Computed values

NaAlTe2 in I-42d, no. 122
functional: HSE06
calculated band gap: 3.1 eV

Ag2ZnSiTe4 in I-42m, no. 121
functional: PBEsol
remark: doubtful: the gap is so narrow that the bands may be crossed or inverted
calculated band gap: 0.1 eV

TlFeH6 in R-3
functional: HSE06
remark: not the ground state
calculated band gap: 0.0 eV

C6H4INO2 in P-1, no. 2, P = 1.5 GPa
functional: M08-HX
calculated band gap: 5.9 eV

Cr2VNb2N5 in P-1, no. 2, P-1-type ordering
functional: HSE06
calculated band gap: 0.0 eV

NiAl3 in P6_3/mmc, no. 194, lattice parameters set to IrAl3 values
functional: HSE03
calculated band gap: 0.0 eV
experimental value: unstrained NiAl3 (Pnma): band gap 0 eV (metallic, no gap)

IrPt5 in C2/m, no. 12
functional: HSE12
calculated band gap: 0.0 eV

Cu4Al5 in P-1, no. 2
functional: BEEF-vdW
calculated band gap: 0.0 eV

GeAs2Te4 in R-3m, no. 166, uniaxial strain ε = -1% along [11-20]
functional: evGW0@r2SCAN
remark: doubtful
calculated band gap: 0.2 eV

A15 Nb3Sn in Pm-3n, no. 223, +3% equibiaxial strain in (001), other strain components zero
functional: LDA (VWN)
calculated band gap: 0.0 eV
experimental value: unstrained Nb3Sn (A15, Pm-3n): band gap 0 eV (a metal, no gap)

FeSi2 in Cmce, no. 64, ε_biax = -1% in the (010) plane
functional: HSE06
calculated band gap: 1.7 eV
experimental value: unstrained FeSi2 (β, orthorhombic, Cmce): band gap 0.87 eV (298 K, direct)

SrCu2NiF8 in P2/m, no. 10
functional: HSE06
remark: not the ground state; doubtful
calculated band gap: 3.6 eV